Calculated properties

orthorhombic LiAg2F4 (Fddd, orthorhombic) / DFT-r2SCAN / average Bader volume of Li 2.9 Å³ / average Bader volume of Ag 17.2 Å³ / average Bader volume of F 14.0 Å³